Q: What does r2SCAN+rVV10 give for the (101) surface of NdSb2 (space group Cmce)?
A: The surface formation energy is 0.8 J/m².

Q: What does r2SCAN give for the (131) In₂Mg₃Se₆ surface (space group C2/m)?
A: The surface formation energy is 0.3 J/m².

Q: What does r2SCAN give for the (311) surface of CaMgNi4 (space group F-43m)?
A: The surface formation energy is 1.5 J/m².

Q: What does r2SCAN give for the (001) Ti₆Zn₃Li₂O₁₆ surface (space group P2₁)?
A: The surface formation energy is 1.1 J/m².

Task: estimate the r2SCAN result for the (011) FeCrAs₂ surface (space group Pnnm) (remark: perhaps lowered by a distortion).
Answer: surface formation energy 1.1 J/m²

Task: estimate the r2SCAN result for the (10-14) surface of Ba2SrTeO6 (space group R-3).
Answer: surface formation energy 1.1 J/m²

Q: What does r2SCAN give for the (20-1) surface of CuMg2InSe4 (space group Cm)?
A: The surface formation energy is 0.4 J/m².

Task: estimate the r2SCAN result for the (311) surface of Ca6MoO8 (space group Fm-3m).
Answer: surface formation energy 1.3 J/m²

Task: estimate the r2SCAN+rVV10 result for the (011) TiCa₄N₄ surface (space group P1̄).
Answer: surface formation energy 1.3 J/m²

Task: estimate the r2SCAN result for the (20-1) surface of Mn3O5(OH) (space group Cm) (remark: may be polar).
Answer: surface formation energy 0.9 J/m²

Task: estimate the r2SCAN result for the (123̄2) ordered Sr₀.₇₅Ca₀.₂₅Si₂ surface (space group R32).
Answer: surface formation energy 0.8 J/m²

Task: estimate the PBEsol result for the (112̄2) Bi₃In₃Y₁₀ surface (space group P6̄2m).
Answer: surface formation energy 1.1 J/m²

Q: What does r2SCAN+rVV10 give for the (110) InZnAgSe₃ surface (space group I4̄2d)?
A: The surface formation energy is 0.5 J/m².

Task: estimate the r2SCAN result for the (103̄) double perovskite IrFeCa₂O₆ surface.
Answer: surface formation energy 1.4 J/m²

Q: What does r2SCAN give for the (103) HfSc₃Si₈ surface (space group Pmm2)?
A: The surface formation energy is 1.4 J/m².

Q: What does r2SCAN+rVV10 give for the (001) BiSn₂Ga surface (space group I4̄2d)?
A: The surface formation energy is 0.6 J/m².

Q: What does r2SCAN+rVV10 give for the (101̄3) CaSb₄Te₇ surface (space group P3̄m1)?
A: The surface formation energy is 0.4 J/m².

Q: What does r2SCAN+rVV10 give for the (120) surface plane of Ag₃PS₄ (silver thiophosphate) (space group Pmn2₁)?
A: The surface formation energy is 0.4 J/m².

Task: estimate the r2SCAN result for the (0001) Ru₃Mn surface (space group P6₃/mmc).
Answer: surface formation energy 2.4 J/m²

Q: What does r2SCAN give for the (101̄2) Cd₂CaAs₂ surface (space group P3̄m1)?
A: The surface formation energy is 0.7 J/m².

Q: What does r2SCAN give for the (101) PtZnMgO₄ surface (space group Imma)?
A: The surface formation energy is 1.4 J/m².

Q: What does r2SCAN+rVV10 give for the (001) SnTe₅ surface (space group P2/m)?
A: The surface formation energy is 0.2 J/m².

Task: estimate the r2SCAN result for the (001) surface of Zr4TiN5 (space group I4/m).
Answer: surface formation energy 1.5 J/m²

Q: What does r2SCAN+rVV10 give for the (0001) surface plane of AlAsO₃ (aluminum arsenite) (space group R3̄)?
A: The surface formation energy is 0.1 J/m².

Q: What does r2SCAN give for the (112) surface of Ca2NiPd2 (space group Immm) (no spin)?
A: The surface formation energy is 1.0 J/m².

Task: estimate the r2SCAN result for the (011) surface of Zr6MnZn5 (space group Immm) (no spin).
Answer: surface formation energy 1.8 J/m²

Task: estimate the r2SCAN result for the (110) Os₂Zr₄N surface (space group Fd3̄m).
Answer: surface formation energy 2.2 J/m²

Task: estimate the r2SCAN result for the (210) Mg₂Si₂As₃P surface (space group C2).
Answer: surface formation energy 0.8 J/m²

Q: What does r2SCAN give for the (010) AlGa₂AsTe₃ surface (space group Cm)?
A: The surface formation energy is 0.4 J/m².

Task: estimate the r2SCAN result for the (101̄1) ScSbO₃ surface (space group R3m) (remark: may be polar).
Answer: surface formation energy 1.4 J/m²

Q: What does r2SCAN give for the (01-18) surface of YSbSe3 (space group R3m)?
A: The surface formation energy is 0.4 J/m².

Task: estimate the r2SCAN result for the (010) surface plane of K₃NO₄ (potassium orthonitrate) (space group Pnma).
Answer: surface formation energy 0.5 J/m²